With r2SCAN+rVV10, we obtain for trigonal Bi₄As₂S₃ [P3̄m1] a band centre from the valence band top (filled shells, As 4p) of -2.14 eV, an electrons per atom (filled shells, S 3p) of 4.6 and a band centre from the valence band top (filled shells, S 3p) of -2.58 eV.

Calculations on Sc3Hf2Si4 [P41212] with r²SCAN yield a bulk modulus of 119 GPa.

Calculations on monoclinic Sr₂Cu₂Ga₃ [C2/m] with r²SCAN yield a colour CIELAB (L*) of 80, a colour CIELAB (a*) of -1, a colour CIELAB (b*) of 6 and a colour CIELAB (C*) of 6.

Calculations on monoclinic Sr₅Fe₄WO₁₅ [C2/m] with r2SCAN+U shifted to the HSE06 gap yield a refractive index at 589 nm (nearly perpendicular to the bc plane) of 1.65, a refractive index at 589 nm (along b) of 1.86 and a refractive index at 589 nm (at 7° from c) of 2.02.

With r²SCAN, we obtain for orthorhombic Cu₂Ga [Pnma] a colour CIELAB (L*) of 86, a colour CIELAB (a*) of 0.00, a colour CIELAB (b*) of 7 and a colour CIELAB (C*) of 7.

With r2SCAN+rVV10, we obtain for triclinic C₁₄H₁₈Fe [P1̄] a field gradient Vzz (Fe) of 4.86 ×10²¹ V/m² and a field gradient's asymmetry (Fe) of 0.45.

Calculations on orthorhombic Nb₃V₃Pt₂ [Pmm2] with r²SCAN yield a states at Fermi level with spin-orbit coupling of 0.79 per eV per atom and a cohesive energy with spin-orbit coupling of 5.86 eV/atom.

With r²SCAN, we obtain for CaLaIn [P63/mmc] an electrons per atom (filled shells, La 5d) of 2.4, a band centre from the Fermi level (filled shells, La 5d) of -1.39 eV, an electrons per atom (filled shells, La 4f) of 0.1, a band centre from the Fermi level (filled shells, La 4f) of -0.81 eV, an electrons per atom (filled shells, In 5s) of 1.3 and a band centre from the Fermi level (filled shells, In 5s) of -5.18 eV.

With r²SCAN, we obtain for cubic Ni₄CoFeS₈ [F4̄3m] an electrons per atom (filled shells, S 3p) of 4.6 and a band centre from the Fermi level (filled shells, S 3p) of -3.86 eV.

Calculations on triclinic ordered TcSe₀.₅S₁.₅ [P1̄] with r2SCAN+rVV10 yield a hole mass (at 17° from the normal to the ac plane) of 0.81 m_e, a hole mass (at 20° from c) of 1.1 m_e and a hole mass (at 3° from a) of 3.1 m_e.

With r2SCAN+rVV10, we obtain for monoclinic Tl₃BS₄ [C2] a volume of 24.8 Å³/atom.

With r2SCAN+rVV10, we obtain for oxammite ((NH₄)₂C₂O₄·H₂O) an elastic constant (C11) of 61.1 GPa, an elastic constant (C12) of 30.0 GPa, an elastic constant (C13) of 19.7 GPa, an elastic constant (C22) of 70.2 GPa, an elastic constant (C23) of 27.9 GPa and an elastic constant (C33) of 29.0 GPa.

Calculations on scheelite-type KIO₄ with HSE yield a calculated band gap of 4.44 eV.

Calculations on Ta2W3Mo2 [R-3m] with r²SCAN yield a width of hyperbolic range of 0.00 eV and a mean interband ε2 from 800 to 2500 nm of 40.

With r2SCAN+rVV10, we obtain for Cs3LiU2S6 [C2/m] a volume of 28.8 Å³/atom.

With r2SCAN+U+rVV10, we obtain for CsSrVI6 [C2] a mean Bader basin volume (Cs) of 41.1 Å³, a mean Bader basin volume (Sr) of 20.6 Å³, a mean Bader basin volume (V) of 11.8 Å³ and a mean Bader basin volume (I) of 54.2 Å³.

Calculations on tetragonal LaTiSn [P4/nmm] with r²SCAN yield a volume of 27.3 Å³/atom.

With r2SCAN+U, we obtain for trigonal CsCaUBr₆ [P3̄1c] a mean Bader basin volume (Cs) of 41.3 Å³, a mean Bader basin volume (Ca) of 13.9 Å³, a mean Bader basin volume (U) of 23.1 Å³ and a mean Bader basin volume (Br) of 44.3 Å³.

With r²SCAN, we obtain for orthorhombic Zr₃Ru [Immm] an elastic constant (C11) of 214 GPa, an elastic constant (C12) of 65.4 GPa, an elastic constant (C13) of 85.1 GPa, an elastic constant (C22) of 206 GPa, an elastic constant (C23) of 75.7 GPa and an elastic constant (C33) of 198 GPa.

Calculations on triclinic C₄H₃₂N₂O₂₀P₄Zn [P1̄] with r2SCAN+rVV10 yield an electrons per atom (filled shells, C 2p) of 3.2, a band centre from the valence band top (filled shells, C 2p) of -4.16 eV, an electrons per atom (filled shells, P 3p) of 1.3, a band centre from the valence band top (filled shells, P 3p) of -5.13 eV, an electrons per atom (filled shells, O 2p) of 5.0 and a band centre from the valence band top (filled shells, O 2p) of -3.08 eV.

With r²SCAN, we obtain for Ti2NiPdCu2Al2 [P-4m2] a wavelength (dip in reflectance) of 420 nm and a reflectance (dip in reflectance) of 40 %.

Calculations on triclinic C₁₅H₁₃NO₃ [P1̄] with r2SCAN+rVV10 yield a nearest neighbours (C–H) of 1.08 Å, a nearest neighbours (C–O) of 1.21 Å, a nearest neighbours (C–C) of 1.37 Å and a nearest neighbours (C–N) of 1.38 Å.

Calculations on Zr3CuAu2Al3 [P-62m] with r²SCAN yield a field gradient Vzz (Zr) of -7.24 ×10²¹ V/m², a field gradient's asymmetry (Zr) of 0.89, a quadrupole coupling size (Zr) of 30.8 MHz, a highest NQR line (Zr) of 8.29 MHz, a field gradient Vzz (Cu) of -0.31 ×10²¹ V/m² and a field gradient's asymmetry (Cu) of 0.00.

Calculations on Au4GaSb [P-1] with r²SCAN yield a quadrupole coupling size (Sb) of 79.6 MHz and a highest NQR line (Sb) of 23.0 MHz.